We ran PBEsol on HSE06 geometries on the model's 2 O atoms bonded to two Al and one Ga in the amorphous Al2O3 in a stack of amorphous Al2O3 on amorphous InGaZn4O7 (remark: atoms' shifts narrowly missed their lab check; one small model of the interface; includes this model's interface dipole) and found that its average O 1s binding-energy shift in the initial-state approximation, referenced to the mean of the oxygen atoms inside the amorphous InGaZn₄O₇ is 0.02 eV, its lowest initial-state contribution to the oxygen 1s chemical shift from the mean peak position inside the amorphous InGaZn₄O₇ is -0.08 eV and its upper end of the range of initial-state O 1s binding-energy shifts from the average line inside the a-InGaZn₄O₇ is 0.12 eV.